First-principles data

crystal & case & method & length of the H–As bond at the defect center in a supercell of 64 lattice sites with single-k-point sampling [Å] \\
\hline
zinc-blende aluminum arsenide & H interstitial defect (H_{i}), charge state +1, Cs symmetry, close to C3v & PBEsol at r2SCAN's lattice & 1.577 \\